| compound | system | method | remark | result |
|---|---|---|---|---|
| NH2NH on Mo(110) with 12.5 preadsorbed CO per nm² | 1.12 nm² surface supercell | optB88-vdW//rev-vdW-DF2 | the same calculation in rev-vdW-DF2 missed its lab check on clean surfaces | formation energy with NH3(g) and H2(g) as reference states 0.29 eV; change in adsorption energy relative to the clean surface (positive = weaker binding) 0.69 eV |
| SiH3SiH2SiH2 adsorbed on Ni-terminated δ-Ni2Si(100) (axes b < a < c) precovered with 13.4 Si per nm² | 1.05 nm² surface supercell | optB88-vdW//rev-vdW-DF2 | the same calculation in rev-vdW-DF2 missed its lab check on clean surfaces; the surface itself rearranges | formation energy with SiH4(g) and H2(g) as reference states -1.12 eV |
| AlH2Cp adsorbed on Al/Cu-terminated η2-CuAl(001) (axes b < c < a) | - | r2SCAN+rVV10//rev-vdW-DF2 | the same calculation in rev-vdW-DF2 missed its lab check | formation energy (against AlH2Cp(g)) -2.39 eV; formation energy, ΔE_form, using solid Al, CH4 gas and H2 gas as references 5.02 eV |
| N_O defect near the polar-face SiO2/4H-SiC interface | 0.9 Å into the amorphous SiO2 from interface 1, the Si face, (0001), of 4H-SiC against SiO2, at a site bonded to 2 Si, Fermi level at the VBM of 4H-SiC, against N2 molecules and O2 molecules | HISS | one site in one model; not checked against measurements | ΔH_f (q = 0) 5.45 eV; ΔH_f (q = -1) 6.94 eV |
| interstitial H near the interface of Si2N2O on Si(001) | 1.3 Å into the Si from interface 2, bonded to 2 Si at charge +1, bonded to 1 Si at charge -1, Fermi level at the VBM of Si, against H2 molecules | HISS | one site in one model; not checked against measurements | ΔH_f (q = +1) -0.06 eV; ΔH_f (q = 0) 0.96 eV; ΔH_f (q = -1) 1.93 eV |
| Rh(CH3C(O)CHC(CH2)O)(CO)2 adsorbed on Rh(100) | - | optB88-vdW//rev-vdW-DF2 | the same calculation in rev-vdW-DF2 missed its lab check | formation energy taking Rh(s), CH4(g), H2O(g) and H2(g) as the reference states 5.76 eV |
| vacant O site near the boundary between non-crystalline Al2O3 and non-crystalline SiO2 | 4.7 Å from interface 1 in a-SiO2, coordinated by 2 Si, E_F at the a-Al2O3 VBM, chemical potential referenced to O2 molecules | HISS | one site in one model; the carrier is trapped on other atoms nearby; its rebonding leaves an atom further out short of a bond; not checked against measurements | ΔH_f (q = +1) 3.88 eV |
| W on Hf's site near the interface of monoclinic HfO2(001) on amorphous SiO2 | 1.1 Å into the monoclinic HfO2 from interface 2, at a site bonded to 7 O, Fermi level at the VBM of monoclinic HfO2, against bcc W and hcp Hf | HSE06 hybrid DFT | one site in one model; includes a wider rearrangement of the stack; a hybrid's energy for a metal is a doubtful reference; not checked against measurements | ΔH_f (q = -2) 16.86 eV; ΔH_f (q = -3) 22.61 eV |